orthorhombic ordered GaP$_{0.5}$Sb$_{0.5}$ (Pmn2$_{1}$), (100) surface plane, 8.3-Å-thick slab by PBE → IP 5.09 eV
fluorite F$_{2}$Sr, (110) surface plane, 8.0-Å-thick slab by HSE06@PBE → IP 8.35 eV; vs experimental value: F2Sr (Fm-3m): ionisation energy 10.96 eV (printed as work function, Fermi energy plus half the gap)
monoclinic MoSTe (Cm), free-standing 2D crystal, 1 layer thick by PBE+D3(BJ) (remark: doubtful) → IP 4.87 eV
wurtzite MgTe (P63mc), (10-10) surface, 11.9 Å film by LDA → IP 6.01 eV
BiSbTe3 (R3m), sheet, 2 layers by revPBE+D3 → IP 4.78 eV
WSeTe, sheet by r2SCAN → IP 4.93 eV
rhombohedral CaGa$_{2}$Sb$_{2}$ (R-3m), (11-20) surface plane, 8.7-Å-thick slab by PBE → IP 3.92 eV
monoclinic Ge$_{3}$Se$_{2}$SnTe$_{2}$ (Cm), (010) surface plane, 4.1-Å-thick slab by PBEsol → IP 4.71 eV
trigonal GaIn$_{2}$P$_{3}$ (P3m1), (11-20) surface plane, 8.1-Å-thick slab by PBEsol → IP 5.28 eV
α-quartz O$_{2}$Si, (0001) surface plane, 7.3-Å-thick slab by PBEsol → IP 8.49 eV; vs experimental value: O2Si (amorphous): ionisation energy 9.4 eV
monoclinic Cl$_{6}$Mg$_{2}$Zn (C2/m), free-standing 2D crystal, 1 layer thick by LDA → IP 8.36 eV
trigonal AlAsIn$_{2}$P$_{2}$ (P3m1), (11-20) surface plane, 8.3-Å-thick slab by LDA → IP 5.36 eV